Calculated properties

| formula | symmetry | case | method | CBM depth below vacuum [eV] |
|---|---|---|---|---|
| monoclinic Ca2NiO6W(010) slab | P21/c | 11.0 Å thick | DFT (r2SCAN) | 3.91 |
| monoclinic AlGaN4Sc2(010) slab | C2/m | 6.1 Å thick | EV93 | 2.03 |